Calculated properties

[r²SCAN] Pd23CuSb12Te12 in R3: magnetic moment = 0.00 μB/atom
[HSE] Ta₁₆Mg₇AsO₄₈ in Fmmm: volume = 11.5 Å³/atom